DFT results

fcc Cu(110) on a monoclinic YNbO4(010) substrate by r2SCAN+rVV10 (remark: this method failed a lab check: work of separation) → work of separation (WoS) 0.935 J/m2